First-principles data

crystal, symmetry, method, bulk over shear modulus, longitudinal sound speed [km/s], transverse sound speed [km/s], mean sound speed [km/s], Debye temperature [K], minimum lattice thermal conductivity [W/(m K)]
Pr2O2Se, No. 164, r²SCAN, 1.90, 5.25, 2.92, 3.25, 356, 0.83
AgOF, P-1, r²SCAN, 5.76, 2.66, 1.00, 1.13, 137, 0.43